TaSe<sub>2</sub>S [Cmcm, no. 63] by r²SCAN+rVV10 → states at the Fermi level per eV per atom of its element (Ta 5d) 0.30, states at the Fermi level per eV per atom of its element (Se 4p) 0.36, states at the Fermi level per eV per atom of its element (S 3p) 0.41
Mg<sub>3</sub>Pt<sub>3</sub>CuZn<sub>2</sub> [P-62m, no. 189] by r2SCAN → states at the Fermi level per eV per atom of its element (Pt 5d) 0.17, states at the Fermi level per eV per atom of its element (Cu 3d) 0.054, states at the Fermi level per eV per atom of its element (Zn 3d) 0.006
La<sub>2</sub>ScIr<sub>4</sub>As<sub>3</sub> [P-4m2, no. 115] by r2SCAN → states at the Fermi level per eV per atom of its element (La 5d) 0.60, states at the Fermi level per eV per atom of its element (La 4f) 0.091, states at the Fermi level per eV per atom of its element (Sc 3d) 0.63, states at the Fermi level per eV per atom of its element (Ir 5d) 0.31, states at the Fermi level per eV per atom of its element (As 4s) 0.025, states at the Fermi level per eV per atom of its element (As 4p) 0.20
ScPd2Si [Pnma] by r2SCAN → states at the Fermi level per eV per atom of its element (Sc 3d) 0.64, states at the Fermi level per eV per atom of its element (Pd 4d) 0.16, states at the Fermi level per eV per atom of its element (Si 3p) 0.33